DFT results

amorphous InGaZnO4, Zn atom (bonded to 3 O; to 4 O without the defect; 1.90 Å from the defect) at an O vacancy (charge 0; the missing O was bonded to 1 In, 1 Ga and 1 Zn; nearest metals In at 1.8 Å, Zn at 1.9 Å, Ga at 2.3 Å, In at 2.9 Å and In at 3.5 Å) by LAK on r2SCAN geometries (remark: such values missed their lab check; a learned potential made the glass) -> ⁶⁷Zn NMR quadrupolar coupling parameter C_Q 26.8 MHz